Compound, Case, Theory, Remark, Result
amorphous Al2O3 surface bearing 7.2 OH groups per nm², "reaction [C2H5S2]* + MoO2Cl2 → Cl* + [C2H5S2]MoO2Cl at a full inhibitor layer of 1,2-ethanedithiol (bound by ethanedithiol + OH* → C2H5S2* + H2O; 2.7 per nm²), 1.11 nm² slab cell, gas phase at 10 Pa", transition-state theory on optB88-vdW//r2SCAN+rVV10, not checked against measurements; an unconfirmed saddle; one patch of a glass that a learned potential made; the slab has a lower form; with estimated vibrations, Arrhenius activation energy of the reaction from the adsorbed state (400 °C) 0.52 eV; log10 of the rate constant of the reaction from the adsorbed state in s⁻¹ (400 °C) 9.3; log10 of the reaction probability per collision (400 °C) -1.7
pristine W(110), "reaction HfI4 → HfI4* (between the inhibitors) at a full inhibitor layer of (dimethylamino)trimethylsilane (bound by SiMe3(NMe2) → SiC5H14N* + ½ H2; 2.0 per nm²), 1.48 nm² slab cell, gas phase at 10 Pa", transition-state theory on rev-vdW-DF2//r2SCAN+rVV10, "not checked against measurements; from a constrained structure, not a true saddle; the inhibitors move aside, over an unknown barrier; the top may be a constrained point on the way into the layer; with estimated vibrations", Arrhenius activation energy of the reaction from the adsorbed state (250 °C) 0.21 eV; log10 of the rate constant of the reaction from the adsorbed state in s⁻¹ (250 °C) 11.3; log10 of the reaction probability per collision (250 °C) -3.7